DFT results

- TaNb$_4$Fe$_4$P$_4$(210) slab [I4/m, no. 87]: r2SCAN work function Φ 4.2 eV
- Th3OsIrGa2 [Imm2]: r2SCAN volume per atom 23 Å^3/atom
- CaReO3 [Pnma]: r2SCAN volume per atom 12 Å^3/atom
- Co$_2$Pd$_2$Zn$_3$ [I4/mmm, no. 139], double counting: fixed, bands: r2scan, kelvin: 600: r2SCAN+DMFT at 600 K with a fixed double counting smaller of the magnetic-ion shares of the valence and conduction band edge states in DMFT, taken as 0 when no gap exists or a wide band sets it 0.00 %
- Mn2Fe2Co [R-3m], (11-23) surface: r2SCAN work function Φ 3.9 eV
- TiTaF$_7$ [Pnnm, no. 58]: r2SCAN+U+rVV10 ΔH$_f$ -3.4 eV/atom
- CuAuGeSe$_3$ [Pna2$_1$, no. 33]: r2SCAN+rVV10 net spin moment 0.0 μB/atom
- Fe4NiPd3 [I4/mmm], (101) surface: r2SCAN surface energy γ 1.9 J m-2
- CoPo$_2$ [P$\bar{3}$m1, no. 164]: r2SCAN+rVV10 net spin moment 0.0 μB/atom
- CuMnF4 [P21/c]: r2SCAN ΔH$_f$ -2.4 eV/atom
- LuMgTiH$_7$ [P$\bar{1}$, no. 2]: r2SCAN+rVV10 net spin moment 0.0 μB/atom
- Ba2CaRuSb3 [P21/m], compare: mixture: PBEsol against the same mixture relaxed again energy above the competing phase assemblage at the GGA-PBEsol level 95 meV atom⁻¹
- InCrS$_2$ [P6$_3$/mmc, no. 194]: r2SCAN (remark: the magnetic order is undecided) net spin moment 0.8 μB/atom
- Mg$_3$AgSb$_3$ [P2$_1$/m, no. 11]: r2SCAN+rVV10 ΔH$_f$ -0.2 eV/atom
- YSc(BO3)2 [R-3]: diffusion Monte Carlo on cohesion (with LDA's fixed nodes, against r2SCAN) cohesive energy correction ΔE$_{coh}$ from diffusion quantum Monte Carlo -0.02 eV/atom
- CuAg2P [P1]: r2SCAN+rVV10 density 8.06 g/cm³, energy above the convex hull of competing phases 56 meV atom⁻¹, cohesive energy (E$_{coh}$) 3.52 eV/atom, electronic DOS g(E$_F$) 0.25 per eV per atom
- AuAl [Cmcm, no. 63]: r2SCAN volume per atom 17 Å^3/atom
- La$_2$CuTiO$_6$ [C2/c, no. 15], transition: Néel: HSE06 fit to orders mean-field Néel temperature T_N from HSE06 energy mapping 494 K, Curie-Weiss temperature from HSE06 energy mapping -600 K, magnon bandwidth from HSE06 energy mapping 256 meV, magnon speed from a fit to HSE06 energies of magnetic configurations 101.0 km/s
- ferric titanate [C2, no. 5]: r2SCAN+U largest altermagnetic band splitting 0.24 eV, average AM spin splitting 0.053 eV, energy by which the lowest altermagnetic ordering is favored over its best non-AM competitor 5.8 meV per magnetic atom
- Li$_2$RuNbO$_6$(2$\bar{1}$$\bar{1}$3) slab [R3, no. 146]: r2SCAN surface energy γ 1.3 J m-2
- Cu$_2$MnHfS$_4$ [Pmc2$_1$, no. 26]: r2SCAN+rVV10 volume per atom 18 Å^3/atom
- Bi$_3$V$_{16}$O$_{32}$ [P1, no. 1]: r2SCAN+U ΔH$_f$ -2.3 eV/atom
- Ta$_2$NbCo$_9$(20$\bar{2}$1) slab [P$\bar{3}$m1, no. 164]: r2SCAN work function Φ 4.9 eV
- MnRuCuAl$_2$ [I4mm, no. 107], double counting: fixed, kelvin: 600: r2SCAN+DMFT at 600 K with a fixed double counting smaller of the magnetic-ion shares of the valence and conduction band edge states in DMFT, taken as 0 when no gap exists or a wide band sets it 0.00 %
- YMn₃O₅ [P6₃/mmc]: HSE06 calculated smallest valence-to-conduction band separation at the same k-point 1.81 eV
- Fe$_7$B$_3$ [P6$_3$mc, no. 186]: r2SCAN net spin moment 1.6 μB/atom
- Sr$_2$YAlO$_5$ [C2/m, no. 12]: r2SCAN+rVV10 ΔH$_f$ -3.4 eV/atom
- Nb$_3$C$_3$Sb [P4mm, no. 99]: r2SCAN density 7.72 g/cm³, energy above the convex hull of competing phases 700 meV atom⁻¹, cohesive energy (E$_{coh}$) 6.23 eV/atom, electronic DOS g(E$_F$) 0.58 per eV per atom
- TiCr$_2$Ir$_3$ [P6$_3$/mmc, no. 194]: r2SCAN volume per atom 14 Å^3/atom
- LaRuSiO$_5$ [P$\bar{1}$, no. 2]: r2SCAN volume per atom 12 Å^3/atom
- Ga$_2$TiS$_5$ [Pnma, no. 62]: r2SCAN+rVV10 volume per atom 21 Å^3/atom
- Tl$_2$SnS$_2$(001) slab [Fddd, no. 70]: PBEsol surface energy γ 0.1 J m-2